rhombohedral LaFeO3 [R-3c], +2.4% biaxial strain in the (0001) plane, other dimensions held by r2SCAN -> magnetic moment 1.00 μB/atom [experiment: unstrained LaFeO3 (orthorhombic perovskite, Pnma): saturation moment per atom 0.0088 μB (single crystal, in a saturating field, weak ferromagnetic moment of canted antiferromagnet, bulk)]
LiGeNO [Pmmn] by MACE-MPA-0+D3(BJ) (machine-learned potential) -> volume 8.9 Å³/atom
GaIn6P2As5 [R3m] by HISS -> computed smallest direct gap 0.847 eV
KNa2H3 [Immm] by PBEsol -> bulk modulus 18 GPa
AuC4N3 [Ima2] by rVV10 (remark: doubtful: it relaxed to a cell whose proportions differ from the given one's by over 8%) -> electron effective mass 2.31 m_e
C2F6O3 [P-1], at 6 GPa by HSE06+D3(BJ) (remark: without LO-TO splitting) -> highest zone-center phonon 1353 cm-1
Th2NAsO [P3m1] by SCAN+rVV10 -> computed smallest direct gap 1.348 eV
LaIrGe [P-6m2] by PBEsol -> bulk modulus 108 GPa
Ta3AlC2 MAX phase, +0.5% uniaxial strain along [1-100] by AM05 -> density of states within about 0.4 eV of the Fermi level 0.195 states/eV per atom
La2Mn2O3Te2 [I4/mmm] by r2SCAN -> lowest optical phonon at the zone centre (negative if imaginary) 61.33 cm⁻¹
LaInO3 (lanthanum indate) [P63/mmc], +1.2% biaxial strain in the (0001) plane by HSE06 -> lattice constant a 3.869 Å, lattice constant c 12.17 Å, density 6.354 g/cm³, mean distance to the nearest neighbour 2.172 Å, shortest distance from In to its first shell of neighbours 2.062 Å, longest distance from In to its first shell of neighbours 2.234 Å
Y2Zr2PbSb [Imma] by HSE12s -> volume 26.1 Å³/atom